formula & symmetry & system & method & remark & result \\
\hline
HfO2 & - & recoiling O atom, monoclinic baddeleyite structure, axes a < b < c, β = 99°, bonded to 4 Hf, 192-atom cell at 0 K, kicked about 3° off the line of one of its bonds, towards that neighbour, 3° from pointing at a bonded neighbour, 53° from the c axis, on a line that passes 0.1 Å from the Hf atom 2.1 Å ahead, one trajectory after a recoil of 35.7 eV & r²SCAN molecular dynamics & the pseudopotentials are a few % off in the closest collision & E_pot(t = 2.71 fs) − E_pot(perfect crystal) 4.89 eV; E_pot(t = 3.81 fs) − E_pot(perfect crystal) 12.98 eV; E_pot(t = 5.58 fs) − E_pot(perfect crystal) 31.67 eV; E_pot(t = 8.49 fs) − E_pot(perfect crystal) 10.94 eV; E_pot(t = 12.57 fs) − E_pot(perfect crystal) 0.93 eV; E_pot(t = 18.44 fs) − E_pot(perfect crystal) 7.60 eV \\
Si & Fd-3m, cubic & Si PKA, PKA bonded to 4 Si, 144-atom supercell, T = 0 K, recoil about 3° off [-2-1-1] and 59° from the direction to a bonded neighbor, impact parameter 0.8 Å with the Si atom 4.4 Å ahead, single trajectory at a PKA energy of 11.9 eV & HSE06 on r²SCAN geometries & not checked against measurements & highest potential energy of any trajectory frame, referenced to the ideal crystal 11.24 eV \\
AlN & P63mc & recoiling Al atom, wurtzite structure, bonded to 4 N, 192-atom cell at 0 K, kicked about 3° off the line of one of its bonds, towards that neighbour, 3° from pointing at a bonded neighbour, 108° from the c axis, on a line that passes 0.1 Å from the N atom 1.9 Å ahead, one trajectory after a recoil of 20.6 eV & r²SCAN & not checked against measurements & highest potential energy of any trajectory frame, referenced to the ideal crystal 15.93 eV \\
Si3N4 & - & recoiling Si atom, β-Si3N4 structure, bonded to 4 N, 182-atom cell at 0 K, kicked along [-0.11 -0.13 0.24 1], 23° from pointing at a bonded neighbour, on a line that passes 0.7 Å from the N atom 1.6 Å ahead, one trajectory after a recoil of 56.3 eV & r²SCAN & not checked against measurements & highest potential energy of any trajectory frame, referenced to the ideal crystal 42.79 eV \\
SiC & P6_3mc, hexagonal & Si PKA, 4H polytype, PKA on one of the inequivalent sites with 4 C nearest neighbors, 192-atom supercell at 0 K, recoil away from a bonded neighbor about 3° off that bond axis, 69° from the closest bond direction, 69° from the c axis, impact parameter 1.6 Å with the C atom 3.2 Å ahead, single trajectory at a PKA energy of 24.8 eV & HSE06 on r²SCAN geometries & not checked against measurements & highest potential energy of any trajectory frame, referenced to the ideal crystal 21.96 eV \\
Al2O3 & - & Al PKA, corundum-type, single 88.7 eV recoil event in a cell of 190 atoms at 0 K, primary knock-on atom bonded to 6 O, launched ~3° off [10-10] and 37° off the vector to a bonded neighbour, aimed to miss the Al atom 2.7 Å ahead by 0.6 Å & HSE06 on r²SCAN geometries & not checked against measurements & highest potential energy of any trajectory frame, referenced to the ideal crystal 57.53 eV \\
ordered Si0.5Ge0.5 & F-43m, cubic & Ge PKA, E_recoil = 17.2 eV, single run, T = 0 K, N = 144 atoms, CN = 4 (Si), PKA direction [-0.08 -1 -0.75], 33° off the PKA→Si bond vector, impact parameter b = 0.6 Å to Ge 3.9 Å ahead & r²SCAN molecular dynamics & - & E_pot(t = 663.88 fs) − E_pot(perfect crystal) 6.86 eV \\
MgO & Fm-3m, cubic & Mg PKA, PKA bonded to 6 O, 184-atom supercell, T = 0 K, recoil about 3° off [211] and 37° from the direction to a bonded neighbor, impact parameter 1.1 Å with the O atom 3.5 Å ahead, single trajectory at a PKA energy of 56.3 eV & r²SCAN molecular dynamics & - & E_pot(t = 3.19 fs) − E_pot(perfect crystal) 3.19 eV; E_pot(t = 4.81 fs) − E_pot(perfect crystal) 7.48 eV; E_pot(t = 7.05 fs) − E_pot(perfect crystal) 12.42 eV; E_pot(t = 10.08 fs) − E_pot(perfect crystal) 14.71 eV; E_pot(t = 15.51 fs) − E_pot(perfect crystal) 29.49 eV; E_pot(t = 22.87 fs) − E_pot(perfect crystal) 24.40 eV \\